3R-ZrCl2 by HSE06+D3 → calculated least direct gap 2.09 eV, density 4.41 g/cm³, energy above competing phases -111 meV/atom
Bi2Sn2Te5 [P-3m1, trigonal] by HSE06 → calculated least direct gap 0.70 eV
In3VO6 [Ibca, orthorhombic] by r2SCAN+U → calculated least direct gap 1.14 eV
KScW2O8 [P-3m1] by HSE06 → calculated least direct gap 5.81 eV
LaTiNbO6 [P312, trigonal] by HSE06 → calculated least direct gap 5.14 eV
Cs2Ag2ZrSe4 [P42/mcm] by HSE06 → calculated least direct gap 3.10 eV
GaAs3O6 [Cmc21, orthorhombic] by r2SCANh → calculated least direct gap 4.58 eV, calculated band gap with spin-orbit coupling 4.33 eV, density 4.18 g/cm³, energy above competing phases 206 meV/atom
GaTiO3 [P-3] by HSE06 → calculated least direct gap 3.55 eV
K2PdSe2 [Immm, orthorhombic] by HSE06 → calculated least direct gap 2.37 eV
Sc2GeO5 [C2/c, monoclinic] by HSE06 → calculated least direct gap 6.11 eV
Ca2WO5 [P21/c, monoclinic] by HSE06 → calculated least direct gap 4.37 eV, calculated band gap with spin-orbit coupling 4.31 eV, density 5.55 g/cm³, energy above competing phases 49 meV/atom
Sr3La4O9 [Cc, monoclinic] by HSE06 → calculated least direct gap 5.36 eV, density 6.14 g/cm³, energy above competing phases 59 meV/atom